{"compound": "an isolated pair of neutral Si and Ar atoms", "system": "lowest electronic state found, head-on collision, by centre-of-mass energy", "method": "scalar-relativistic PBE0", "remark": "not checked against measurements", "distance of closest approach r_0 at E = 1 eV [angstrom]": 2.071, "distance of closest approach r_0 at E = 3 eV [angstrom]": 1.799, "distance of closest approach r_0 at E = 10 eV [angstrom]": 1.500, "distance of closest approach r_0 at E = 30 eV [angstrom]": 1.236, "distance of closest approach r_0 at E = 100 eV [angstrom]": 0.941, "distance of closest approach r_0 at E = 300 eV [angstrom]": 0.651}
{"compound": "bare Ir(111)", "system": "F atom (in F3S; bonded to S; one of 3 alike) of reacted SF6 (split into F3S (on Ir) and 3 × F (on Ir)), coverage 0.98 per nm²", "method": "r2SCAN ΔSCF on r2SCAN+rVV10 geometries", "remark": "not checked against measurements; other products may be lower", "F 1s core-electron binding energy shift (ΔCEBE) relative to F bound to S in an isolated SF6 molecule once the adsorbate-free substrate's work function is added [eV]": -2.76, "ΔBE_initial(F 1s) vs. F bonded to S in SF6(g), with Φ of the adsorbate-free surface added [eV]": 0.82, "final-state contribution to the F 1s core-level shift relative to F bonded to S in gas-phase SF6, with the work function of the adsorbate-free surface added [eV]": -3.58}
{"compound": "the reaction MoOCl4* + SiH3* → MoOCl3* + SiH3Cl* on Si-terminated Mo3Si(110)", "method": "optB88-vdW//rev-vdW-DF2", "remark": "the same calculation in rev-vdW-DF2 missed its lab check; further bonds break past the saddle", "activation energy relative to the separately adsorbed reactants [eV]": 0.56}
{"compound": "one Sn atom on a perfect, vacancy-free 1H-TaS2 ML sheet (freestanding)", "method": "rev-vdW-DF2", "remark": "the same calculation in r2SCAN+rVV10 missed its lab check", "E_ads at the most favorable site, referenced to the isolated atom, positive for binding [eV]": 3.88, "E_TS − E_free atom for penetration through the sheet [eV]": 1.99, "adsorption energy at the most stable site relative to bulk Sn, negative if more stable than the bulk [eV]": -0.59, "transition-state energy of through-layer migration, bulk tin as reference [eV]": 5.28}